Calculated properties

* a-Al2O3 (7.2 OH/nm²), reaction [C6H6N]* + MoO2Br2 → Br* + [C6H6N]MoO2Br at a full inhibitor layer of aniline (bound by aniline + OH* → C6H6N* + H2O; 4.5 per nm²), supercell area 1.11 nm², p_gas = 10 Pa: transition-state theory on optB88-vdW//r2SCAN+rVV10 (remark: not checked against measurements; from a constrained structure, not a true saddle; one patch of a glass that a learned potential made; the slab has a lower form; the top may be a constrained point on the way into the layer; with estimated vibrations) log10 of the net rate per site in s⁻¹, ignoring competing reactions (250 °C) -14.0, log10 of the net rate per site in s⁻¹, ignoring competing reactions (400 °C) -11.1, log10 of the net rate per site in s⁻¹, ignoring competing reactions (550 °C) -9.2
* reaction 2 MoOF4(g) + 3 H2(g) → Mo(s) + MoO2F2(g) + 6 HF(g): optB88-vdW//rev-vdW-DF2 (remark: this method missed its lab check, putting depositions too far uphill) electronic reaction energy 2.52 eV, reaction free energy with each gas at 1 bar (200 °C) 1.35 eV, reaction free energy with each gas at 1 bar (300 °C) 1.03 eV, reaction free energy with each gas at 1 bar (400 °C) 0.72 eV
* Si dangling bond back-bonded to three Si atoms near the Si2N2O/Si(001) interface, 1.0 Å into the Si from interface 2, total charge 0, reaction: Si• + H2 → Si-H + H: r2SCAN+rVV10 + transition-state theory with a kT/h prefactor (remark: one path at one site in one model; the released atom ends up bonded, not free; an end point may not be fully relaxed; the path dips below its end; the same calculation in HSE06 missed its lab check) log10 of the zero-point-corrected reverse rate per second (at 125 °C) 3.7, log10 of the zero-point-corrected reverse rate per second (at 400 °C) 7.7
* NiSi (Pnma, #62), molybdenum-on-nickel substitution (Mo(Ni)): RPBE (remark: not checked against measurements) formation energy relative to that of Mo's most stable site (extreme Ni-rich limit, where a native defect costs no energy) 0.00 eV, formation energy relative to that of Mo's most stable site (extreme Si-rich limit, where a native defect costs no energy) 0.00 eV, formation energy relative to that of Mo's most stable site (chemical potentials midway between their two extremes) 0.00 eV